Computed values

Cr<sub>8</sub>N (chromium nitride) (No. 225) by PBEsol → density of states within about 0.2 eV of the Fermi level 1.463 states/eV per atom